Simulation summary

We ran r2SCAN+rVV10 on Ir_Co in CoSn2 (I4/mcm, no. 140) (1/8 substitution) and found that its density of states within about 0.4 eV of the Fermi level is 0.456 states/eV per atom.
We ran DFT (PBEsol) on Pt_Pd (9-fold site) in Pd3Te2 (Cmcm, no. 63) (8.33% Pt doping) and found that its density of states within about 0.4 eV of the Fermi level is 0.532 states/eV per atom.
When a neutral Sn vacancy (site 3 of 3) in Sr2MgGa3Sn4 (C222) (30-atom cell) is calculated with DFT (PBEsol), the density of states within about 0.4 eV of the Fermi level is 0.432 states/eV per atom.
We ran optB88-vdW on Sb_Sn (site 2 of 3) in AuCu5Sn6 (P-3m1, no. 164) (5.56% Sb doping) and found that its density of states within about 0.4 eV of the Fermi level is 0.369 states/eV per atom.
When Nb_Pt (site 5 of 5) in ordered PtSe1.8Te0.2 (P1, no. 1) (1/10 substitution) is calculated with r2SCAN+rVV10, the density of states within about 0.4 eV of the Fermi level is 0.287 states/eV per atom.
When S_Se⁰ (site 2 of 4) in TaPt2S2Se4 (P3m1, no. 156) (36-atom host supercell) is calculated with rVV10, the density of states within about 0.4 eV of the Fermi level is 0.307 states/eV per atom.
We ran r2SCAN+rVV10 on Sr3LaFe4O12 (Im-3m, no. 229) and found that its density of states within about 0.4 eV of the Fermi level is 0.212 states/eV per atom and its largest spin moment on one atom is 3.400 μB.
When Sc2ZnAl3 (Pmm2, no. 25) is calculated with DFT (PBEsol) (remark: doubtful), the density of states within about 0.4 eV of the Fermi level is 0.529 states/eV per atom.
We ran MGGAC on Pt2AgGe (C2/m, no. 12) and found that its density of states within about 0.4 eV of the Fermi level is 0.320 states/eV per atom.
When Bi substituting for Si (next to 4 C) in Si2C (I-4m2) (1 in 20) is calculated with hybrid DFT (HSE06), the density of states within about 0.4 eV of the Fermi level is 0.126 states/eV per atom.
When a neutral Zr-on-Zn antisite in Zr2PdZn2 (P4/mbm) (30-atom cell) is calculated with WC, the density of states within about 0.4 eV of the Fermi level is 0.729 states/eV per atom.
We ran DFT (r2SCAN) on ordered SrNiSn0.5Si0.25Ge1.25 (Cm, no. 8) and found that its density of states within about 0.4 eV of the Fermi level is 0.456 states/eV per atom and its energy of mixing from Sr2Ni2SnSi3 and Sr2Ni2SnGe3 in the Cm structure is 6.440 meV/atom.
When Mn3AlB4 (Pmmm, no. 47) is calculated with DFT (r2SCAN) (remark: doubtful: the cells may be in different spin or electronic states, so their differences needn't come from the stated change), the density of states within about 0.4 eV of the Fermi level is 0.353 states/eV per atom, the spin polarisation near the Fermi level is 14.57 % and the largest spin moment on one atom is 2.130 μB.
We ran DFT (PBEsol) on Tl_In (site 1 of 2) in Ti2In5 (P4/mbm, no. 127) (1/20 substitution) and found that its density of states within about 0.4 eV of the Fermi level is 0.675 states/eV per atom.
We ran DFT (r2SCAN) on V_Cu⁰ in MgPtCu4 (F-43m, no. 216) (24-atom host supercell) and found that its density of states within about 0.4 eV of the Fermi level is 0.340 states/eV per atom.
When Sr_Rh⁰ in SrRhNiGa2 (I-4m2, no. 119) (25-atom host supercell) is calculated with DFT (PBEsol), the density of states within about 0.4 eV of the Fermi level is 0.568 states/eV per atom.